Calculated properties

With GFN1-xTB (tight binding), we obtain for GeC5 in P3m1 (+1.2% biaxial strain in the (0001) plane) a mean atomic volume of 8 Å^3/atom.

Calculations on RbZn2BO3H2 in R32 with AM05 (remark: without LO-TO splitting) yield an ω_max(Γ) of 1700 cm⁻¹.

With PBE, we obtain for niobium subcarbide in Pnma (+2.25% biaxial strain in the (001) plane) a DOS within ~0.4 eV of EF of 0.485 states/eV per atom.

Calculations on chromium platinum selenide (CrPtSe4) in P2/m with rev-vdW-DF2 yield a formation energy of -0.4 eV per atom.

Calculations on InGa2As2Sb in P3m1 with PBE+D3(BJ) (remark: doubtful: it includes the strain energy of another functional's geometry) yield a formation energy of -0.1 eV per atom.

Calculations on barium zirconium titanium oxide (Ba2ZrTiO6) in Fm-3m (-1% uniaxial strain along [110]) with LDA (remark: doubtful) yield a hole effective mass mh* harmonically averaged over directions of 1.159 m_0.

Calculations on barium tin titanium selenide (Ba2SnTiSe6) in Pmm2 with PBE yield a DOS within ~0.2 eV of EF of 0.299 states/eV per atom.

Calculations on MnFe2CoNi8 intermetallic in P4/mmm with PBE yield a net spin moment of 1.3 μB/atom.

With PBEsol, we obtain for potassium lanthanum chromium oxide (KLaCrO3) in C2 (+2.4% biaxial strain in the (001) plane, other dimensions held) a largest local spin magnetic moment μ_spin of 2.533 Bohr magnetons, an E_strained − E_unstrained of 11.54 meV/atom and a mean biaxial stress (tension positive) of 4.985 GPa.

Calculations on tantalum niobium oxide (TaNbO5) in P2/m with PBEsol yield a unit-cell edge length a of 3.837 Å, a lattice parameter b of 7.716 Å, a c-axis lattice parameter of 6.766 Å, a volumetric mass density of 6.097 g/cm^3, an average nearest-neighbor distance of 1.927 Å and a conventional-cell β of 105.8 degrees.

With PBE+D3(BJ), we obtain for cubic CsSnBr3 in Pm-3m (-2% uniaxial strain along [110]) a calculated energy band gap of 0.4 eV.

With WC, we obtain for indium gallium aluminum oxide (In2GaAlO6) in P-6m2 (at 6 GPa) a mean atomic volume of 11 Å^3/atom.